DFT results

HSE06 gives TlInBi2O8 (space group No. 12) (remark: doubtful: the cell and its end members may not have kept one structure) an energy relative to the composition-weighted average of InBiO4 and TlBiO4 in their Cmcm forms of 85.08 meV per atom.